{"formula": "bare amorphous InGaZnO4", "case": "surface Ga atom (bonded to 3 O, and to F of the adsorbate; 1.8 Å below the adsorbate-free surface's top heavy atom) beside reacted XeF2 (split into Xe (on Zn) and 2 × F (on Ga)), coverage 0.86 per nm²", "xc": "HSE06 ΔSCF on r2SCAN+rVV10 geometries", "remark": "its lab check passed, but had no case like this; one small patch, and a learned potential made the glass; other products may be lower", "Ga 2p3/2 binding energy shift relative to the substrate peak [eV]": 0.53}